According to HISS, orthorhombic ytterbium nickel arsenide (YbNi2As2) in Fmmm has a N(E) within ~0.4 eV of EF of 0.320 states/eV per atom.

According to r²SCAN+D4, a monoclinic Ag2InGaSe2Te2(100) slab in C2 (15.6 Å thin film) has an ionization potential of 5.51 eV.